With PBEsol, we obtain for LaCo2AsN (Cmcm) a net moment of 0.3 μB per atom. With PBEsol+SOC, we obtain for delafossite SmCuO2 a net moment of 1.2 μB per atom. Calculations on a (11-20)-oriented CoAu2AgIn surface (P3m1) (8.7-Å-thick slab) with PBEsol yield a net moment of 0.3 μB per atom. Calculations on a (10-10)-oriented NaTl2CrCl6 surface (P-3m1) (6.0-Å-thick slab) with HSE12s yield a net moment of 0.3 μB per atom. With HSE06, we obtain for a slab model of the (001) surface of MnNi2 (~11 Å thick ({100} of the parent cubic lattice), outermost Mn replaced by Fe) a net moment of 1.6 μB per atom. Calculations on a (001)-oriented LaFeSi2 surface (Cmcm) (6.0-Å-thick slab) with r2SCAN yield a net moment of 0.5 μB per atom. Calculations on Hf2Fe3Sn (P6_3/mmc) with HSE06 yield a net moment of 0.9 μB per atom. With r2SCAN, we obtain for a (110)-oriented CoPd2 surface (Immm) (10.9-Å-thick slab) a net moment of 0.9 μB per atom.